First-principles data

compound, case, method, remark, result
"HCOOH* → HCOO* + H* step on iridium(111) carrying 2.5 preadsorbed N,N'-dimethylacetamidinate (Me-amd) ligands per nm²", "1.61 nm² cell, Me-amd: N,N'-dimethylacetamidinate", RPBE//rev-vdW-DF2, "the barrier may be too high, as the path starts above the reactants' lowest state", "intrinsic activation energy of the surface step, from the adsorbed reactant 0.84 eV; Ea,rev (from separately adsorbed products) 0.76 eV"
decomposition of surface-bound HCOOH to surface-bound CHOH and O on Rh(211) with 9.4 coadsorbed CO per nm², surface cell area 1.07 nm², r2SCAN+rVV10//rev-vdW-DF2, "the same calculation in rev-vdW-DF2 missed its lab check on clean surfaces' barriers; the barrier may be too high, as the path starts above the reactants' lowest state; the slab's lower magnetic state isn't used", "intrinsic activation energy of the surface step, from the adsorbed reactant 1.96 eV; Ea,rev (from separately adsorbed products) 1.01 eV; transition-state energy referenced to the vapour-phase reactant 0.94 eV; change in transition-state energy from the clean surface, with both energies relative to the gas 1.20 eV"